O-vacancy defect near the HfO₂(100) (orthorhombic)/SiO₂ (amorphous) interface, 0.3 Å into the orthorhombic HfO2 from interface 1
functional: HSE06
remark: one site in one model; a metastable level; includes a wider rearrangement of the stack; this method missed its lab check
(+2/+1) charge transition level above the VBM of orthorhombic HfO₂: 4.68 eV
(+1/0) charge transition level above the VBM of orthorhombic HfO₂: 2.86 eV